When a free-standing 2D crystal of Mo2WS3Se3 (Cm, monoclinic) (thickness 1 layer) is calculated with HSE06@PBE (remark: doubtful), the E_vac − E_CBM is 3.29 eV.

We ran DFT (r2SCAN) on a (10-10) slab of Ga5InP3As3 (P31m, trigonal) (6.0 Å thick film) and found that its E_vac − E_CBM is 4.50 eV.

We ran PET-OMat-S (machine-learned potential) on a (001) slab of CoRuSi2 (P21, monoclinic) (13.7 Å thick film) and found that its E_surf is 1.93 J/m2.

We ran DFT (PBE) on P substituting for Si (site 4 of 5) in 15R-SiC (R3m) (1 in 20) and found that its lattice constant a is 3.091 angstrom, its unit-cell edge length c is 37.82 angstrom, its average of the 4 shortest interatomic distances from the doping site is 1.840 angstrom and its relative change in mean atomic volume is -0.532 %.